{"formula": "monoclinic (P21/c) HfO2 with Er on 6.25% of the cation sites and compensating vacancies on 1.56% of the O sites", "case": "clamped to the polar phase's (111) plane at 0% biaxial strain, in its own lowest orientation, one quasi-random Hf30Er2O63 cell", "xc": "DFT (LDA)", "remark": "not checked against measurements; the monoclinic phase is strongly distorted", "shortest axis of the pseudocubic unit cell [Å]": 5.033, "intermediate edge length of the pseudocubic cell [Å]": 5.129, "longest pseudocubic lattice parameter [Å]": 5.315}
{"formula": "a-InGaZnO (In:Ga:Zn = 2:2:1)", "case": "Zn atom (bonded to 3 O; 2.95 Å from the defect) at interstitial H (charge -1; as a hydroxyl; nearest metals Ga at 2.4 Å, Zn at 2.4 Å, Ga at 2.6 Å, In at 2.8 Å and Zn at 2.9 Å)", "xc": "HSE06 on r2SCAN geometries", "remark": "such values missed their lab check; a learned potential made the glass; it may ionize in a larger cell; metals trap two of the electrons, and in HSE06 such forms are almost never as stable as charge +1", "QCC C_Q for Zn-67 [MHz]": 47.5}
{"formula": "beta-Si3N4", "case": "Na replacing Si", "xc": "G₀W₀@r2SCAN + r2SCAN relaxation energies", "remark": "an unsure finite-size correction; the host's gap may be too narrow; not converged with the cell's size; not checked against measurements", "ε(−3/−2) − Ev [eV]": 2.67}
{"formula": "amorphous In2O3", "case": "O atom (of a hydroxyl; neighbours In at 2.23 Å (which has 6 O), In at 2.28 Å (6 O), In at 2.29 Å (6 O); H at 0.986 Å; 0.99 Å from the defect) at interstitial H (charge +1; as a hydroxyl; nearest metals In at 2.9 Å, In at 2.9 Å, In at 2.9 Å, In at 3.1 Å and In at 3.1 Å), 1 eV broadening, energy scale calibrated to ZnO's measured peak", "xc": "LAK with a full core hole on r2SCAN geometries", "remark": "not checked against measurements; a learned potential made the glass", "oxygen K-shell absorption cross-section σ at the spectrum's only peak [Mb]": 1.14}
{"formula": "formation of Si(OH)(CH3)2(OP(O)(OH)2) and H2O from Si(OH)2(CH3)2 and H3PO4 in water", "case": "1 molar in pure water, molecules treated as undissociated, explicit solvent omitted", "xc": "r2SCAN-D4/SMD//B3LYP-D4", "remark": "checked against only a few measurements", "Gibbs free energy of reaction at 25 °C [kJ/mol]": -1.4}
{"formula": "gaseous SiHClI2⁻", "case": "doublet, anion of: chlorodiiodosilane", "xc": "ωB97X-D3(BJ)", "distance between the silicon and hydrogen atoms [Å]": 1.488, "distance between the silicon and chlorine atoms [Å]": 2.113, "Si–I interatomic distance (central atom to ligand) [Å]": 2.655, "bond angle ∠(Cl–Si–H) [degrees]": 102, "bond angle ∠(Cl–Si–I) [degrees]": 101, "bond angle ∠(H–Si–I) [degrees]": 96}
{"formula": "gaseous GaMe2F⁻", "case": "doublet, anion of: fluorodimethylgallium", "xc": "ωB97X-D3(BJ)", "energy of zero-point vibrations [eV]": 1.951}
{"formula": "a-SiO2 with an OH site density of 4.1 sites/nm²", "case": "reaction O-H* + Mo(C6H6)2 → O-Mo(C6H6)(C6H6·H)*, 1.45 nm² surface unit cell", "xc": "HSE06-D3(BJ)//r2SCAN+rVV10", "remark": "r2SCAN+rVV10 missed its lab check on barriers; a lower path may exist; one patch of a glass that a learned potential made; the slab has a lower form", "activation barrier from the adsorbed state [eV]": 1.28}
{"formula": "clean Co(0001) surface", "case": "tricarbonyl(trimethylenemethane)ruthenium adsorbed on a full inhibitor layer of 3-hexyne (bound by hexyne → C6H9* + ½ H2; 3.4 per nm²), cell footprint 1.47 nm², gas pressure set to 10 Pa", "xc": "transition-state theory on optB88-vdW//r2SCAN+rVV10", "remark": "not checked against measurements; with estimated vibrations", "base-10 logarithm of the equilibrium fractional coverage of the intact adsorbate at 250 °C, without reactions": -8.5}
{"formula": "gaseous ZnH(OtBu)", "case": "name: (tert-butoxo)hydridozinc", "xc": "ωB97M-V//ωB97X-D3(BJ)", "remark": "not checked against measurements; the ion is at best metastable", "adiabatic electron affinity (AEA) [eV]": -0.12, "vertical detachment energy of the anion [eV]": 0.97}
{"formula": "bare W(110)", "case": "reaction [C5H7O2]* + Mo(C6H6)2 → [C5H7O2]Mo(C6H6)* + C6H6 at a full inhibitor layer of acetylacetone (enol) (bound by Hacac → C5H7O2* + ½ H2; 2.7 per nm²), 1.48 nm² cell, gas at 10 Pa", "xc": "transition-state theory on rev-vdW-DF2//r2SCAN+rVV10", "remark": "not checked against measurements; a structure isn't fully relaxed; from a constrained structure, not a true saddle; with estimated vibrations", "log10 of the reactive uptake coefficient at 250 °C": -20.4}
{"formula": "clean Si(001)-2×1", "case": "band of the P-H stretch of PH2 bonded to Ge (one mode per cell) at the reacting site after the step PH3(g) → PH2* + H* (at the two atoms of one dimer (bare Ge and bare Ge)), 2.4 nm² cell", "xc": "rev-vdW-DF2", "remark": "the product may have lower forms", "ω_harm [cm⁻¹]": 2243}